Computed values

With CCSD(T)//ωB97X-D3(BJ), we obtain for gaseous Co(SiH3)(CO) (name: carbonyl(silyl)cobalt) (remark: not checked against measurements) an adiabatic ionization energy (the cation is rearranged) of 7.42 eV.
Calculations on gaseous Sb(tBu)Cl (name: (tert-butyl)chloroantimony) with ωB97M-V//ωB97X-D3(BJ) (remark: not checked against measurements) yield an adiabatic ionization energy of 7.62 eV.
With ωB97M-V//ωB97X-D3(BJ), we obtain for gaseous W(CO)5(SMe2) (name: pentacarbonyl(dimethyl sulfide)tungsten) (remark: not checked against measurements; far from the other functionals) an adiabatic ionization energy of 7.17 eV.
Calculations on gaseous Fe(CO)3(py) (name: tricarbonyl(pyridine)iron) with r²SCAN-D4//ωB97X-D3(BJ) (remark: not checked against measurements; a ground state's spin is unsure) yield an adiabatic ionization energy of 6.88 eV.
With CCSD(T)//ωB97X-D3(BJ), we obtain for gaseous CrO2H(NMe2) (name: (dimethylamido)hydridodioxochromium) (remark: not checked against measurements; a large triples correction) an adiabatic ionization energy (the cation is rearranged) of 7.50 eV, a vertical electron affinity of 0.98 eV and an adiabatic electron affinity of 1.69 eV.
With r²SCAN-D4//ωB97X-D3(BJ), we obtain for gaseous Cr(CO)4(PF3) (name: tetracarbonyl(trifluorophosphine)chromium) (remark: not checked against measurements; a ground state's spin is unsure) an adiabatic ionization energy of 8.31 eV.